Crystal	Symmetry	Method	Computed E_g (direct) [eV]	Computed band gap including spin-orbit coupling [eV]
ZnKPO₄	Pna2₁	hybrid DFT (HSE06)	6.06	6.04